Simulation summary

tetragonal CsPbI₃ (space group I4/mcm), S dopant on an I site (4-fold site), 8.33% S-doped
functional: PBE
cell parameter a: 8.646 Å
c-axis length: 12.95 Å
⟨d⟩ from the doped site to its 2 NNs: 2.641 Å
relative change in volume per atom: -4.549 %

orthorhombic SnSi₃O₈ (space group Cmmm)
functional: PBEsol
cell parameter a: 6.040 Å
cell length b: 6.222 Å
c-axis length: 5.673 Å
D_calc: 5.156 g/cm^3
nearest-neighbor distance averaged over all atoms: 1.809 Å
average distance d_avg from Sn to the 6 nearest atoms: 2.008 Å